## amorphous Al2O3 with 7.2 OH/nm², reaction RuCpEt(CO)2 → Ru(C5H5)Et(CO)* + CO (RuCpEt(CO)2 = dicarbonyl(cyclopentadienyl)(ethyl)ruthenium), 1.11 nm² cell
optB88-vdW//r²SCAN+rVV10 results
remark: not checked against measurements; one patch of a glass that a learned potential made; the slab has a lower form
reaction energy from the separated reactants to the adsorbed products: 0.33 eV
reaction energy to the fully separated products, referenced to the separated reactants: 0.70 eV
ΔE_r for non-interacting reactants going to non-interacting products, with the surface annealed: 0.62 eV
reaction energy for desorption of the gaseous product: 0.37 eV

## HfO2(-111) (monoclinic, hydroxylated, terminal OH 2.3/nm², bridging OH 2.3/nm², H2O 2.3/nm²), band of the scissor of OH2 bonded to Hf (3 modes per cell), 1.3 nm² cell
rev-vdW-DF2 results
remark: not checked against measurements
IR intensity per cell with the field normal to the surface: 14 km/mol

## a free-standing (100) film of 6 cation layers cut from brookite (Pbca) TiO2, indexed on a 9.2 × 5.4 × 5.1 Å cell, with 1 × (O replaced by 2 F) on each face per 28 Å² cell
HSE06 on r²SCAN+rVV10 geometries results
remark: not checked against measurements
surface energy (mean of both faces, relative to the crystal and free HF and H2O at 0 K): 0.1 J/m2
E(products) − E(reactants) per O replaced by 2 F when the clean slab reacts with HF and liberates H2O: -1.578 eV
absolute value of the vacuum-level discontinuity across the film: 0.00 eV
ionisation energy change ΔIE from the bare film (bulk band-edge reference, two-face average): 0.75 eV

## clean (0001) surface of ruthenium in comparison with amorphous SiO2 bearing 4.1 OH per square nanometer, initial uptake of dicarbonyl(cyclopentadienyl)(ethyl)ruthenium after the inhibitor aniline (100 Pa; a full layer wherever it stays), precursor at 10 Pa
transition-state theory on rev-vdW-DF2//r²SCAN+rVV10 (no better than guessing on published processes) results
remark: this method missed its lab check on sticking probabilities; first steps on ideal surfaces, not a film's selectivity; one patch of a glass that a learned potential made; the slab has a lower form; this approach missed its lab check on selectivity; uptake on Ru(0001) may be too high; uptake on SiO2 is rough
log10 of the uptake rate ratio of Ru(0001) to SiO2 at 150 °C: 6.7
log10 of the uptake rate ratio of Ru(0001) to SiO2 at 250 °C: 6.4
log10 of the uptake rate ratio of Ru(0001) to SiO2 at 350 °C: 6.2